DFT results

Measurements on Au (Fm-3m) find a mean surface energy of 1.4 J/m² (solid-vapor). According to optB88-vdW, the (001) surface of Au in Fm-3m (4.1 Å film) has a surface energy of 1.17 J/m^2.

At the PET-OMAD-S (machine-learned potential) level, a SnSi<sub>4</sub>C<sub>2</sub>Ge<sub>3</sub>(010) slab in #8 (5.5-Å-thick slab) shows a surface energy of 1.22 J/m^2.

According to DFT (r2SCAN), a monoclinic Li<sub>2</sub>ZrO<sub>3</sub>(010) slab in #15 (9.1-Å-thick slab) (remark: doubtful: it includes the strain energy of another functional's geometry) has a surface energy of 2.52 J/m^2.

According to PET-MAD-S 1.6 (machine-learned potential), a Hg<sub>2</sub>SSe(11-20) slab in #156 (4.3-Å-thick slab) has a surface energy of 0.17 J/m^2.

According to DFT-PBEsol, a Mg<sub>2</sub>SnO<sub>4</sub>(010) slab in #55 (9.8-Å-thick slab) has a surface energy of 1.07 J/m^2.

At the PBEsol+D3(BJ) level, a β-Ge<sub>3</sub>N<sub>4</sub>(0001) slab (6.2-Å-thick slab) (remark: doubtful: it includes the strain energy of another functional's geometry) shows a surface energy of 2.27 J/m^2.

According to MACE-MPA-0+D3(BJ) (machine-learned potential), a Ca<sub>3</sub>H<sub>2</sub>I<sub>4</sub>(100) slab in #139 (4.5-Å-thick slab) has a surface energy of 0.35 J/m^2.

According to rVV10, an InAl<sub>2</sub>P<sub>3</sub>(100) slab in #119 (7.9-Å-thick slab) (remark: doubtful: it includes the strain energy of another functional's geometry) has a surface energy of 0.97 J/m^2.

As measured, Mo (Im-3m) has a mean surface energy of 2.6 J/m². At the DFT (LDA) level, a Mo(110) slab (6.6-Å-thick slab) shows a surface energy of 3.37 J/m^2.

At the revPBE level, a TaVO<sub>5</sub>(100) slab in #31 (3.8-Å-thick slab) (remark: doubtful: it includes the strain energy of another functional's geometry) shows a surface energy of 0.40 J/m^2.

Measurements on TiO2 (rutile, P42/mnm) find a mean surface energy of 2.2 J/m² (anhydrous surface). According to PET-MAD-S 1.6 (machine-learned potential), the (100) surface of baddeleyite-type TiO2 in P21/c (14.1 Å film) has a surface energy of 1.33 J/m^2.

At the PET-OMat-S (machine-learned potential) level, the (11-20) surface of α-LiAlO2 in R-3m (5.6 Å film) shows a surface energy of 1.86 J/m^2.

According to DFT-PBE, an AgAl(001) slab in #141 (12.5-Å-thick slab) has a surface energy of 0.96 J/m^2.

At the DFT-PBEsol level, the (100) surface of CeNi2Ge2 in I4/mmm (6.1 Å film) shows a surface energy of 1.70 J/m^2.

According to DFT-PBEsol, a LiFeP(100) slab in #129 (7.3-Å-thick slab) (remark: doubtful) has a surface energy of 1.87 J/m^2.

According to SevenNet-0 (machine-learned potential), a GaAl<sub>2</sub>As<sub>3</sub>(001) slab in #71 (11.2-Å-thick slab) has a surface energy of 0.38 J/m^2.

According to DFT (r2SCAN), a Sc<sub>4</sub>AlN<sub>5</sub>(100) slab in #12 (9.0-Å-thick slab) (remark: doubtful: it includes the strain energy of another functional's geometry) has a surface energy of 3.79 J/m^2.

According to DFT-PBEsol, a Ga<sub>2</sub>Al<sub>3</sub>As<sub>4</sub>Sb(11-20) slab in #160 (4.1-Å-thick slab) has a surface energy of 0.58 J/m^2.

In experiments on Pd (fcc, Fm-3m), the mean surface energy is 2.1 J/m². According to EAM (force field), a Pd(111) slab (13.7-Å-thick slab) has a surface energy of 1.22 J/m^2.

At the SevenNet-l3i5 (machine-learned potential) level, a TiNbRu<sub>4</sub>Al<sub>2</sub>(11-20) slab in #166 (10.7-Å-thick slab) shows a surface energy of 2.21 J/m^2.

At the MEAM (force field) level, a D0c Pt<sub>3</sub>Al(101) slab (6.7-Å-thick slab) (remark: doubtful) shows a surface energy of 1.78 J/m^2.

According to SevenNet-l3i5+D3(BJ) (machine-learned potential), a CdZn<sub>2</sub>O<sub>3</sub>(010) slab in #44 (10.0-Å-thick slab) has a surface energy of 1.13 J/m^2.

At the DFT-PBEsol level, a HfTi<sub>3</sub>N<sub>2</sub>(010) slab in #38 (7.0-Å-thick slab) shows a surface energy of 2.42 J/m^2.

When SrF2 (fluorite, Fm-3m) is measured, the surface energy is 0.356 J/m² (controlled cleavage). According to PET-MAD-S 1.6 (machine-learned potential), the (311) surface plane of strontiofluorite (SrF<sub>2</sub>) (10.6-Å-thick slab) has a surface energy of 1.01 J/m^2.